{"formula": "Fe2Co3", "sg": "I4/mmm, no. 139", "case": "neutral antisite Fe on the Co sublattice (8-fold site), 25-site supercell", "xc": "HISS", "DOS within ~0.4 eV of E_F [states/eV per atom]": 0.190, "DOS spin polarization near E_F [%]": 8.26, "total magnetic moment per cell [μB]": 58.26, "max. atomic spin moment m_s [μB]": 3.280}
{"formula": "MgScPt(10-10)", "sg": "P-62m, no. 189", "case": "6.1 Å thin film", "xc": "HSE03", "electron work function [eV]": 3.54}
{"formula": "Sr2Rh4Ga3Sn", "sg": "P-4m2, no. 115", "case": "neutral antisite Sn on the Ga sublattice (5-fold site), 30-site supercell", "xc": "DFT-PBEsol", "DOS within ~0.4 eV of E_F [states/eV per atom]": 0.453}
{"formula": "SrAlVO5", "sg": "C2/c, no. 15", "xc": "DFT (r2SCAN)", "lattice parameter a [Å]": 6.778, "lattice parameter b [Å]": 9.062, "c-axis lattice parameter [Å]": 6.845}
{"formula": "HfTiMn4", "sg": "F-43m", "case": "neutral Mn-on-Hf antisite, 24-atom cell, from the pure elements", "xc": "MS-B86bl", "remark": "doubtful: it includes the strain energy of another functional's geometry", "E_f [eV]": 1.29}
{"formula": "LaRuSn", "sg": "C2/m, no. 12", "case": "neutral missing La atom, 36-atom simulation cell, with respect to the elemental phases", "xc": "hybrid DFT (HSE06)", "remark": "doubtful: it includes the strain energy of another functional's geometry", "E_f [eV]": 4.83}
{"formula": "BaPt4Si4", "case": "(100) film, about 13 Å thick (on the ordered crystal's own axes)", "xc": "DFT (LDA)", "DOS within ~0.2 eV of E_F [states/eV per atom]": 0.353}
{"formula": "In5N2PAs2", "sg": "Imm2, no. 44", "case": "neutral missing N atom, 30-atom simulation cell, with respect to the elemental phases", "xc": "MACE-MPA-0 (machine-learned potential)", "E_f [eV]": 0.46}